Compound, Space group, System, Functional, Remark, Result
HfO2 (hafnium dioxide), Pca21, "biaxially strained by +2.4% in the (001) plane, cell otherwise fixed", DFT-PBEsol, -, directionally averaged hole effective mass (harmonic mean) 1.880 m0; half-trace of the in-plane stress tensor (compression negative) 11.33 GPa
Al2B2N3Sb, P3m1, -, PET-OMat-S (machine-learned potential), without LO-TO splitting, highest Γ-point phonon frequency 963 1/cm
intermetallic La2FeNiGa4, Amm2, "biaxially strained by +3.6% in the (001) plane, cell otherwise fixed", DFT-PBE, -, ⟨d_NN⟩ 2.696 Å; minimum distance from Ga to its nearest neighbors 2.450 Å; longest Ga bond length in the first coordination shell 2.673 Å
barium zirconium titanium oxide Ba2ZrTiO6, Pmm2, (001) plane strained biaxially by -2.25%, rigid-ion Morse (force field), doubtful, E_strain 16.49 meV atom⁻¹; half-trace of the in-plane stress tensor (compression negative) -8.922 GPa
Al3B5N8, Amm2, at 6 GPa, PBEsol+D3(BJ), doubtful, directionally averaged hole effective mass (harmonic mean) 0.975 m0
Li2BiNbO6, Amm2, -3% uniaxial strain along [010], DFT-PBE, -, mean atomic volume 15.2 Å³ per atom
Co2Ag, P4/mmm, -, DFT-PBEsol, -, calculated E_g 0.00 eV
intermetallic ZrFe6Ga6, Immm, -, DFT-PBE, -, lattice parameter a 4.987 Å; unit-cell edge length b 8.429 Å; lattice constant c 8.574 Å